Calculated properties

Formula  Space group  Case  Method  Remark  Result
GdPtHgMg  F4̄3m  -  DFT-PBE  -  net magnetic moment μ 1.78 μB/atom
ordered CdS₀.₇₅Te₀.₂₅  P3m1  -  PET-MAD-S 1.6 (machine-learned potential)  -  mean atomic volume 27.5 Å3/atom
HfGeO4  Cmmm  -  DFT-r2SCAN  -  calculated energy band gap 2.03 eV
Ba2CaSi6  P-3m1  -  DFT-PBEsol  -  mean atomic volume 23.3 Å3/atom
La₃Sc₂N₅  C2/m  under 6 GPa pressure  MACE-MPA-0+D3(BJ) (machine-learned potential)  -  mean atomic volume 14.6 Å3/atom
AlAsO₄  P3₁21  (0001)-plane biaxial strain: +1.5%  DFT-PBEsol  doubtful  hole effective mass (harmonic mean over directions) 3.594 m0
Ca₂FeVO₆  C2/m  -  PBE+U  -  heat of formation -2.68 eV/atom
orthorhombic perovskite RbNbO₃  -  (001)-plane biaxial strain: -1.5%  DFT-PBE  -  elastic strain energy 5.406 meV atom⁻¹; average in-plane normal stress (+ tensile, − compressive) -3.889 GPa
WMoSiN  Pmm2  uniaxial strain ∥ [010]: +3%  DFT-PBEsol  -  mean atomic volume 12.8 Å3/atom
BaSrZr2O6  Amm2  +3.6% biaxial strain in the (001) plane  DFT-PBEsol  -  perpendicular strain ε_⊥ along the (001) normal -2.636 %
GaS  -  nanosheet, uniaxially strained in-plane by +6%, normal to a shortest lattice vector  DFT-PBE  -  E_vac − E_VBM 6.15 eV
PdAuSn₈  C222  (100)-plane biaxial strain: +3%  r²SCAN+rVV10  doubtful  density of states within about 0.2 eV of the Fermi energy 0.396 states/eV per atom
AlSn  P63/mmc  on the lattice of GaSn  DFT-PBEsol  -  density of states within about 0.2 eV of the Fermi energy 0.484 states/eV per atom; avg. Fermi velocity v_F 10.20 10⁵ m/s
GeSe  -  nanosheet  DFT-PBE  -  min. optical phonon freq. at Γ (imag. as negative) 73.26 cm⁻¹
IrCu  P-6m2  +0.75% biaxial strain in the (0001) plane  PET-OMat-S (machine-learned potential)  -  min. optical phonon freq. at Γ (imag. as negative) 91.90 cm⁻¹
ilmenite-type ZnSiO₃  -  uniaxial [11̄00] strain of +1.5%, laterally clamped  DFT-PBE  -  elastic strain energy 2.549 meV atom⁻¹; tension-positive uniaxial stress 5.749 GPa